Computed values

[DFT (r2SCAN)] ScRuRhGe (F-43m): wavelength (dip in reflectance) = 440 nm, reflectance (dip in reflectance) = 41 %
[DFT (r2SCAN)] Ba2Mn2S5 (C2/m): electron mass (along b) = 0.82 m_e, electron mass (at 19° from [101]) = 5.5 m_e
[r2SCAN shifted to the HSE06 gap] LiMgGaF6 (P42nm): onset of direct absorption at 1 per μm = 9.12 eV, calculated onset above band gap = 0.36 eV, onset of direct absorption at 10 per μm = 9.58 eV, direct absorption at 589 nm = 0.00 per μm, efficiency of an ideal solar cell 0.5 μm thick by direct absorption = 0.0 %
[DFT (r2SCAN)] NaEuPt2P2 (P63/mmc): permittivity at 633 nm (ε1) = -6.6, permittivity at 633 nm (ε2) = 12
[r2SCAN+U] Co2(AsO4)Cl (P21/m): calculated least direct gap = 3.40 eV
[r2SCAN+U shifted to the HSE06 gap] MnVO3 (Cmcm): refractive index at 589 nm (along a) = 1.92, refractive index at 589 nm (along b) = 2.15, refractive index at 589 nm (along c) = 1.99
[DFT (r2SCAN)] Y2CoNiC (P4/mmm): bulk modulus = 113 GPa
[r2SCAN+rVV10] Ba4In6Bi7 (Im-3m): electrons per atom (filled shells, Ba 5p) = 6.0, band centre from the Fermi level (filled shells, Ba 5p) = -14.30 eV, electrons per atom (filled shells, In 5s) = 1.5, band centre from the Fermi level (filled shells, In 5s) = -5.12 eV, electrons per atom (filled shells, In 5p) = 2.0, electrons per atom (filled shells, Bi 6s) = 1.8
[DFT (r2SCAN)] Na4BiIn3O8 (R-3m): formation energy = -1.7 eV per atom
[r2SCAN+rVV10] UHTeI (R3m): band centre from the Fermi level (filled shells, Te 5s) = -10.29 eV, electrons per atom (filled shells, Te 5p) = 4.1, band centre from the Fermi level (filled shells, Te 5p) = -1.75 eV, electrons per atom (filled shells, I 5p) = 5.0, band centre from the Fermi level (filled shells, I 5p) = -3.41 eV
[DFT (r2SCAN)] HfCu6Zn5 (Cmmm): field gradient Vzz (Hf) = -9.42 ×10²¹ V/m², field gradient's asymmetry (Hf) = 0.42, quadrupole coupling size (Hf) = 768 MHz, highest NQR line (Hf) = 162 MHz
[r2SCAN shifted to the HSE06 gap] BaCa2Ti2H14 (I4/mmm): calculated onset above band gap = 1.00 eV, onset of direct absorption at 10 per μm = 3.30 eV, direct absorption at 589 nm = 0.00 per μm, efficiency of an ideal solar cell 0.5 μm thick by direct absorption = 1.5 %